Calculated properties

formula  case  functional  remark  result
an O vacancy in amorphous In-Ga-Zn oxide (In:Ga:Zn = 1:2:1)  171-atom sample no. 5  r2SCAN + transition-state theory  a learned potential made the glass; not checked against measurements; corrected for the glass's own relaxation  activation energy of diffusion for the defect in the +2 charge state, 100–400 °C 1.56 eV; base-10 logarithm of the diffusivity prefactor D_0 in cm²/s in the +2 charge state, 100–400 °C -1.3
O vacancy in low-density a-InGaZnO₄ (density 4.75 g/cm³)  168-atom sample no. 5  HSE06 + transition-state theory with r2SCAN prefactors  a learned potential made the glass; not checked against measurements; corrected for the glass's own relaxation  activation energy of diffusion for the defect in the +2 charge state, 100–400 °C 1.45 eV; base-10 logarithm of the diffusivity prefactor D_0 in cm²/s in the +2 charge state, 100–400 °C -1.3
interstitial H in amorphous Ga-Zn oxide (Ga:Zn = 1:2)  156-atom sample no. 4  r2SCAN + transition-state theory  a learned potential made the glass; the activation energy is too high, to judge by measurements  activation energy of diffusion for the defect in the +1 charge state, 100–400 °C 1.26 eV; base-10 logarithm of the diffusivity prefactor D_0 in cm²/s in the +1 charge state, 100–400 °C -1.2
interstitial H in a non-crystalline In-Ga-Zn mixed oxide (In:Ga:Zn = 1:3:6 by moles of metal)  154-atom sample no. 8  r2SCAN + transition-state theory  a learned potential made the glass; the activation energy is too high, to judge by measurements  activation energy of diffusion for the defect in the +1 charge state, 100–400 °C 1.20 eV; base-10 logarithm of the diffusivity prefactor D_0 in cm²/s in the +1 charge state, 100–400 °C -1.0
H interstitial in amorphous Ga-Zn-O (Ga:Zn = 2:1)  168-atom sample no. 3  DD-PBE0 + transition-state theory with r2SCAN prefactors  a learned potential made the glass; the activation energy is too high, to judge by measurements  activation energy of diffusion for the defect in the +1 charge state, 100–400 °C 1.32 eV; base-10 logarithm of the diffusivity prefactor D_0 in cm²/s in the +1 charge state, 100–400 °C -1.8
H interstitial in amorphous In-Zn-O (In:Zn = 1:2)  156-atom sample no. 4  DD-PBE0 + transition-state theory with r2SCAN prefactors  a learned potential made the glass; the activation energy is too high, to judge by measurements  activation energy of diffusion for the defect in the +1 charge state, 100–400 °C 1.12 eV; base-10 logarithm of the diffusivity prefactor D_0 in cm²/s in the +1 charge state, 100–400 °C -1.5
interstitial H in amorphous In-Zn oxide (In:Zn = 1:1)  162-atom sample no. 3  HISS + transition-state theory with r2SCAN prefactors  a learned potential made the glass; the activation energy is too high, to judge by measurements  activation energy of diffusion for the defect in the +1 charge state, 100–400 °C 1.23 eV; base-10 logarithm of the diffusivity prefactor D_0 in cm²/s in the +1 charge state, 100–400 °C -0.8
interstitial H in a non-crystalline In-Ga-Zn mixed oxide (In:Ga:Zn = 2:1:3 by moles of metal)  162-atom sample no. 5  HSE06 (relaxed in HSE06) + transition-state theory with r2SCAN prefactors  a learned potential made the glass; the activation energy is too high, to judge by measurements  activation energy of diffusion for the defect in the +1 charge state, 100–400 °C 1.53 eV; base-10 logarithm of the diffusivity prefactor D_0 in cm²/s in the +1 charge state, 100–400 °C -0.9
oxygen vacancy in amorphous In–Ga–Zn–O (In:Ga:Zn = 2:1:2)  161-atom sample no. 4  HSE06 (relaxed in HSE06) + transition-state theory with r2SCAN prefactors  a learned potential made the glass; not checked against measurements; corrected for the glass's own relaxation  activation energy of diffusion for the defect in the +2 charge state, 100–400 °C 1.46 eV; base-10 logarithm of the diffusivity prefactor D_0 in cm²/s in the +2 charge state, 100–400 °C -1.3
H interstitial in amorphous In-W-O (In:W = 14:1)  156-atom sample no. 1  HSE06 (relaxed in HSE06) + transition-state theory with r2SCAN prefactors  a learned potential made the glass; the activation energy is too high, to judge by measurements  activation energy of diffusion for the defect in the +1 charge state, 100–400 °C 1.26 eV; base-10 logarithm of the diffusivity prefactor D_0 in cm²/s in the +1 charge state, 100–400 °C -2.0
interstitial H in a non-crystalline In-Ga-Zn mixed oxide (In:Ga:Zn = 3:2:1 by moles of metal)  174-atom sample no. 3  HSE06 (relaxed in HSE06) + transition-state theory with r2SCAN prefactors  a learned potential made the glass; the activation energy is too high, to judge by measurements  activation energy of diffusion for the defect in the +1 charge state, 100–400 °C 1.51 eV; base-10 logarithm of the diffusivity prefactor D_0 in cm²/s in the +1 charge state, 100–400 °C 0.2
interstitial H in amorphous In-Ga oxide (In:Ga = 1:2)  mean over samples  DD-PBE0 + transition-state theory with r2SCAN prefactors  a learned potential made the glass; the activation energy is too high, to judge by measurements  activation energy of diffusion for the defect in the +1 charge state, 100–400 °C 1.38 eV
O-site vacancy in 5:1 Ga:Zn amorphous oxide (cation atomic ratio)  174-atom sample no. 2  HSE06 (relaxed in HSE06) + transition-state theory with r2SCAN prefactors  a learned potential made the glass; not checked against measurements  activation energy of diffusion for the defect in the +2 charge state, 100–400 °C 1.63 eV; base-10 logarithm of the diffusivity prefactor D_0 in cm²/s in the +2 charge state, 100–400 °C -1.3
H interstitial in amorphous In-Zn-O (In:Zn = 5:1)  174-atom sample no. 3  HSE06 (relaxed in HSE06) + transition-state theory with r2SCAN prefactors  a learned potential made the glass; the activation energy is too high, to judge by measurements; corrected for the glass's own relaxation  activation energy of diffusion for the defect in the +1 charge state, 100–400 °C 1.04 eV; base-10 logarithm of the diffusivity prefactor D_0 in cm²/s in the +1 charge state, 100–400 °C -2.0
O-site vacancy in 1:5 In:Ga amorphous oxide (cation atomic ratio)  180-atom sample no. 2  r2SCAN + transition-state theory  a learned potential made the glass; not checked against measurements  activation energy of diffusion for the defect in the +2 charge state, 100–400 °C 1.68 eV; base-10 logarithm of the diffusivity prefactor D_0 in cm²/s in the +2 charge state, 100–400 °C -1.8
interstitial H in a non-crystalline In-Ga-Zn mixed oxide (In:Ga:Zn = 5:1:6 by moles of metal)  162-atom sample no. 5  r2SCAN + transition-state theory  a learned potential made the glass; the activation energy is too high, to judge by measurements  activation energy of diffusion for the defect in the +1 charge state, 100–400 °C 1.07 eV; base-10 logarithm of the diffusivity prefactor D_0 in cm²/s in the +1 charge state, 100–400 °C -1.5
interstitial H in a non-crystalline In-Ga-Zn mixed oxide (In:Ga:Zn = 4:1:1 by moles of metal)  174-atom sample no. 1  r2SCAN + transition-state theory  a learned potential made the glass; the activation energy is too high, to judge by measurements  activation energy of diffusion for the defect in the +1 charge state, 100–400 °C 1.43 eV; base-10 logarithm of the diffusivity prefactor D_0 in cm²/s in the +1 charge state, 100–400 °C -1.4
H interstitial in amorphous Ga-Zn-O (Ga:Zn = 1:5)  150-atom sample no. 6  r2SCAN + transition-state theory  a learned potential made the glass; the activation energy is too high, to judge by measurements  activation energy of diffusion for the defect in the +1 charge state, 100–400 °C 1.30 eV; base-10 logarithm of the diffusivity prefactor D_0 in cm²/s in the +1 charge state, 100–400 °C -1.7
oxygen vacancy in amorphous In–Ga–Zn–O (In:Ga:Zn = 4:2:3)  168-atom sample no. 2  HSE06 + transition-state theory with r2SCAN prefactors  a learned potential made the glass; not checked against measurements  activation energy of diffusion for the defect in the +2 charge state, 100–400 °C 1.18 eV; base-10 logarithm of the diffusivity prefactor D_0 in cm²/s in the +2 charge state, 100–400 °C -1.0
interstitial H in amorphous In-Ga-Zn oxide (In:Ga:Zn = 1:3:2)  168-atom sample no. 6  DD-PBE0 + transition-state theory with r2SCAN prefactors  a learned potential made the glass; the activation energy is too high, to judge by measurements  activation energy of diffusion for the defect in the +1 charge state, 100–400 °C 1.18 eV; base-10 logarithm of the diffusivity prefactor D_0 in cm²/s in the +1 charge state, 100–400 °C -0.5
H interstitial in amorphous In-Zn-O (In:Zn = 1:5)  150-atom sample no. 6  HSE06 (relaxed in HSE06) + transition-state theory with r2SCAN prefactors  a learned potential made the glass; the activation energy is too high, to judge by measurements; the highest saddle's energy is only estimated  activation energy of diffusion for the defect in the +1 charge state, 100–400 °C 0.93 eV; base-10 logarithm of the diffusivity prefactor D_0 in cm²/s in the +1 charge state, 100–400 °C -1.9
oxygen vacancy in amorphous In–Ga–Zn–O (In:Ga:Zn = 1:1:2)  162-atom sample no. 2  HSE06 (relaxed in HSE06) + transition-state theory with r2SCAN prefactors  a learned potential made the glass; not checked against measurements  activation energy of diffusion for the defect in the +2 charge state, 100–400 °C 1.39 eV; base-10 logarithm of the diffusivity prefactor D_0 in cm²/s in the +2 charge state, 100–400 °C -1.1
interstitial H in amorphous In2O3  180-atom sample no. 1  HISS + transition-state theory with r2SCAN prefactors  a learned potential made the glass; the activation energy is too high, to judge by measurements  activation energy of diffusion for the defect in the +1 charge state, 100–400 °C 1.08 eV; base-10 logarithm of the diffusivity prefactor D_0 in cm²/s in the +1 charge state, 100–400 °C -2.3
interstitial H in a non-crystalline In-Ga-Zn mixed oxide (In:Ga:Zn = 2:3:1 by moles of metal)  174-atom sample no. 3  HSE06 + transition-state theory with r2SCAN prefactors  a learned potential made the glass; the activation energy is too high, to judge by measurements  activation energy of diffusion for the defect in the +1 charge state, 100–400 °C 1.11 eV; base-10 logarithm of the diffusivity prefactor D_0 in cm²/s in the +1 charge state, 100–400 °C -1.8
H interstitial in amorphous In-Zn-O (In:Zn = 1:3)  153-atom sample no. 6  HSE06 + transition-state theory with r2SCAN prefactors  a learned potential made the glass; the activation energy is too high, to judge by measurements  activation energy of diffusion for the defect in the +1 charge state, 100–400 °C 1.53 eV; base-10 logarithm of the diffusivity prefactor D_0 in cm²/s in the +1 charge state, 100–400 °C -1.3
oxygen vacancy in amorphous In–Ga–Zn–O (In:Ga:Zn = 2:1:1)  171-atom sample no. 1  DD-PBE0 + transition-state theory with r2SCAN prefactors  a learned potential made the glass; not checked against measurements; corrected for the glass's own relaxation  activation energy of diffusion for the defect in the +2 charge state, 100–400 °C 1.49 eV; base-10 logarithm of the diffusivity prefactor D_0 in cm²/s in the +2 charge state, 100–400 °C -0.4
interstitial H in a non-crystalline In-Ga-Zn mixed oxide (In:Ga:Zn = 3:1:2 by moles of metal)  168-atom sample no. 2  r2SCAN + transition-state theory  a learned potential made the glass; the activation energy is too high, to judge by measurements  activation energy of diffusion for the defect in the +1 charge state, 100–400 °C 1.62 eV; base-10 logarithm of the diffusivity prefactor D_0 in cm²/s in the +1 charge state, 100–400 °C -1.3
interstitial H in a non-crystalline In-Ga-Zn mixed oxide (In:Ga:Zn = 1:4:1 by moles of metal)  mean over samples  HSE06 + transition-state theory with r2SCAN prefactors  a learned potential made the glass; the activation energy is too high, to judge by measurements  activation energy of diffusion for the defect in the +1 charge state, 100–400 °C 1.39 eV
interstitial H in a non-crystalline In-Ga-Zn mixed oxide (In:Ga:Zn = 10:1:1 by moles of metal)  mean over samples  HSE06 + transition-state theory with r2SCAN prefactors  a learned potential made the glass; the activation energy is too high, to judge by measurements  activation energy of diffusion for the defect in the +1 charge state, 100–400 °C 1.43 eV
H interstitial in amorphous In-Ga-O (In:Ga = 2:1)  180-atom sample no. 5  HSE06 + transition-state theory with r2SCAN prefactors  a learned potential made the glass; the activation energy is too high, to judge by measurements  activation energy of diffusion for the defect in the +1 charge state, 100–400 °C 1.18 eV; base-10 logarithm of the diffusivity prefactor D_0 in cm²/s in the +1 charge state, 100–400 °C -1.7
H interstitial in amorphous In-Ga-O (In:Ga = 1:1)  180-atom sample no. 7  HSE06 (relaxed in HSE06) + transition-state theory with r2SCAN prefactors  a learned potential made the glass; the activation energy is too high, to judge by measurements  activation energy of diffusion for the defect in the +1 charge state, 100–400 °C 1.64 eV; base-10 logarithm of the diffusivity prefactor D_0 in cm²/s in the +1 charge state, 100–400 °C -0.8